Computed values

Within r²SCAN shifted to the HSE06 gap, Ca₂HfO₄ [Pbam, orthorhombic] is found to have a refractive index for 589 nm light polarised parallel to the a-axis of 1.91, a RI at 589 nm (along b) of 1.91 and a refractive index at 589 nm for light polarized along c of 1.95.

In2GaPuBr6 [R3] was studied in r²SCAN+rVV10 shifted to the HSE06 gap, where its ordinary refractive index at 589 nm equals 2.12 and its refractive index at 589 nm for light polarized along c equals 2.05.

O₁₂PbPu₃Rb₂ [R-3m, rhombohedral] was studied in r²SCAN shifted to the HSE06 gap, where its ordinary refractive index at 589 nm equals 2.33 and its refractive index at 589 nm for light polarized along c equals 2.18.

Within r²SCAN+U+rVV10 shifted to the HSE06 gap, Br₈CoRb₃Tl₃ [R-3m, rhombohedral] is found to have an ordinary refractive index at 589 nm of 1.85 and a refractive index at 589 nm for light polarized along c of 1.89.

Within r²SCAN+rVV10 shifted to the HSE06 gap, CsZnPuCl6 [P312] is found to have an ordinary refractive index at 589 nm of 1.64 and a refractive index at 589 nm for light polarized along c of 1.62.

Br₆GaLiU [P-31c, trigonal] was studied in r²SCAN+U shifted to the HSE06 gap, where its ordinary refractive index at 589 nm equals 2.04 and its refractive index at 589 nm for light polarized along c equals 2.05.

Within r²SCAN+rVV10 shifted to the HSE06 gap, C₆H₇ClCoN₂O₃ [P2₁/c, monoclinic] is found to have a n (λ = 589 nm, E at 25° to c) of 1.71, a RI at 589 nm (along b) of 1.82 and a n (λ = 589 nm, E at 55° to a) of 2.01.

Within r²SCAN shifted to the HSE06 gap, RbSr2RuO5 [Immm] is found to have a refractive index for 589 nm light polarised parallel to the a-axis of 2.49, a RI at 589 nm (along b) of 2.21 and a refractive index at 589 nm for light polarized along c of 2.31.

GaOPSr [P6₃mc, hexagonal] was studied in r²SCAN shifted to the HSE06 gap, where its ordinary refractive index at 589 nm equals 2.83 and its refractive index at 589 nm for light polarized along c equals 2.27.

Within r²SCAN+rVV10 shifted to the HSE06 gap, Ce₃Rb₃Se₈Zr [R-3m, rhombohedral] is found to have an ordinary refractive index at 589 nm of 2.29 and a refractive index at 589 nm for light polarized along c of 2.09.

FHoSe [Pnma, orthorhombic] was studied in r²SCAN shifted to the HSE06 gap, where its refractive index for 589 nm light polarised parallel to the a-axis equals 2.43, its RI at 589 nm (along b) equals 2.17 and its refractive index at 589 nm for light polarized along c equals 2.23.

Within r²SCAN+rVV10 shifted to the HSE06 gap, KHC5O4S2 [P21/c] is found to have a RI at 589 nm (along b) of 1.75, a n (λ = 589 nm, E at 13° to c) of 1.99 and a n (λ = 589 nm, E at 32° to a) of 2.10.

Within r²SCAN shifted to the HSE06 gap, F₃HMg₂ [Amm2, orthorhombic] is found to have a refractive index for 589 nm light polarised parallel to the a-axis of 1.49, a RI at 589 nm (along b) of 1.45 and a refractive index at 589 nm for light polarized along c of 1.47.

Cs₂HgO₄Pb [C2, monoclinic] was studied in r²SCAN shifted to the HSE06 gap, where its n (λ = 589 nm, E at 6° to a) equals 2.03, its RI at 589 nm (along b) equals 2.06 and its 589 nm index of refraction with vibration direction nearly normal to (001) equals 2.26.

Li₂PuRb₂Se₄ [C2/m, monoclinic] was studied in r²SCAN+rVV10 shifted to the HSE06 gap, where its n (λ = 589 nm, E at 20° to c) equals 2.42, its n (λ = 589 nm, E at 39° to a) equals 2.60 and its RI at 589 nm (along b) equals 2.73.

Within r²SCAN shifted to the HSE06 gap with spin–orbit coupling, AsCeLaO₂ [I4mm, tetragonal] is found to have an ordinary refractive index at 589 nm of 1.91 and a refractive index at 589 nm for light polarized along c of 1.94.

CaTeO4 [P21/c] was studied in r²SCAN shifted to the HSE06 gap, where its n (λ = 589 nm, E at 25° to c) equals 1.90, its RI at 589 nm (along b) equals 1.93 and its n (λ = 589 nm, E at 41° to a) equals 1.96.

NpRb₃S₆Sc₂ [C2/m, monoclinic] was studied in r²SCAN+rVV10 shifted to the HSE06 gap, where its index of refraction at 589 nm for light polarized perpendicular to the ab-plane equals 2.27, its RI at 589 nm (along b) equals 2.65 and its refractive index for 589 nm light polarised parallel to the a-axis equals 2.96.

O₁₀Pb₂Se₃V [P2₁/c, monoclinic] was studied in r²SCAN+U shifted to the HSE06 gap, where its n (λ = 589 nm, E at 10° to c) equals 2.03, its RI at 589 nm (along b) equals 2.07 and its principal refractive index at 589 nm (axis close to the bc-plane normal) equals 2.11.

Ac₃FeO₆ [Cmc2₁, orthorhombic] was studied in r²SCAN+U shifted to the HSE06 gap, where its refractive index for 589 nm light polarised parallel to the a-axis equals 1.99, its RI at 589 nm (along b) equals 1.99 and its refractive index at 589 nm for light polarized along c equals 2.01.

Within r²SCAN+rVV10 shifted to the HSE06 gap, C₂I₁₂NY₇ [P-1, triclinic] is found to have a principal refractive index at 589 nm (40° from b) of 2.39, a n (λ = 589 nm, E at 32° to c) of 2.42 and a n (λ = 589 nm, E at 20° to a) of 2.53.

Within r²SCAN shifted to the HSE06 gap, Cr₃InS₅ [C2/m, monoclinic] is found to have a n (λ = 589 nm, E at 10° to c) of 3.60, a n (λ = 589 nm, E at 42° to a) of 3.76 and a RI at 589 nm (along b) of 3.96.

Na2BiAtO6 [P21/c] was studied in r²SCAN shifted to the HSE06 gap with spin–orbit coupling, where its n (λ = 589 nm, E at 4° to a) equals 2.79, its 589 nm index of refraction with vibration direction nearly normal to (001) equals 2.97 and its RI at 589 nm (along b) equals 3.24.

Within r²SCAN+rVV10 shifted to the HSE06 gap, Cs₃LaPu₂S₆ [C2/m, monoclinic] is found to have a 589 nm index of refraction with vibration direction nearly normal to (001) of 2.10, a n (λ = 589 nm, E at 7° to a) of 2.29 and a RI at 589 nm (along b) of 2.32.

Within r²SCAN+rVV10 shifted to the HSE06 gap, CdI2-type platinum dioxide is found to have an ordinary refractive index at 589 nm of 3.07 and a refractive index at 589 nm for light polarized along c of 2.32.

BiO₆WY [P-31c, trigonal] was studied in r²SCAN shifted to the HSE06 gap, where its ordinary refractive index at 589 nm equals 2.46 and its refractive index at 589 nm for light polarized along c equals 2.41.

Within r²SCAN+rVV10 shifted to the HSE06 gap, InP₃Sr₃ [Pnma, orthorhombic] is found to have a refractive index for 589 nm light polarised parallel to the a-axis of 3.28, a RI at 589 nm (along b) of 3.26 and a refractive index at 589 nm for light polarized along c of 3.24.

TlHg2TcCl8 [P-1] was studied in r²SCAN+rVV10 shifted to the HSE06 gap, where its principal refractive index at 589 nm (50° from b) equals 2.86, its n (λ = 589 nm, E at 23° to a) equals 2.08 and its 589 nm index of refraction with vibration direction nearly normal to (001) equals 2.41.

MnP3O9 [Cc] was studied in r²SCAN+U shifted to the HSE06 gap, where its n (λ = 589 nm, E at 29° to a) equals 1.58, its RI at 589 nm (along b) equals 1.61 and its n (λ = 589 nm, E at 30° to c) equals 1.69.

Ag₃CuF₆ [P2₁/c, monoclinic] was studied in r²SCAN shifted to the HSE06 gap, where its n (λ = 589 nm, E at 23° to a) equals 1.89, its RI at 589 nm (along b) equals 2.25 and its n (λ = 589 nm, E at 57° to c) equals 1.87.

Within r²SCAN shifted to the HSE06 gap, F₅HgPd [C2/c, monoclinic] is found to have a RI at 589 nm (along b) of 1.94, a principal refractive index at 589 nm (axis close to the bc-plane normal) of 2.07 and a n (λ = 589 nm, E at 3° to c) of 2.93.

Within r²SCAN+rVV10 shifted to the HSE06 gap, CsS₂ [I-42d, tetragonal] is found to have an ordinary refractive index at 589 nm of 2.07 and a refractive index at 589 nm for light polarized along c of 1.84.